First-principles data

With hybrid DFT (HSE06), we obtain for carbon on the oxygen site with added hydrogen near the interface of a-SiO<sub>2</sub> on a-InGaZnO<sub>4</sub> (6.4 Å into the a-InGaZnO<sub>4</sub> from interface 2) (remark: one site in one model; its depth differs with its charge; this method missed its lab check) an isotropic HFCC (17O) of the atom with the largest spin population, charge state +6 of -35.8 MHz.